rock-salt GaTe (#225), at 4 GPa
functional: r2SCAN
a: 5.738 Å
crystal density: 6.939 g/cm³
nearest-neighbor distance averaged over all atoms: 2.869 Å
shortest Ga–X distance (X in the first shell): 2.869 Å
longest Ga–X distance (X = first-shell neighbor): 2.869 Å
(V − V0)/V0: -6.153 %
experiment: GaTe (monoclinic, C2/m) at ambient pressure: density = 5.44 g/cm³

Zr2CN (#12)
functional: r2SCAN
ΔHf: -1.59 eV atom⁻¹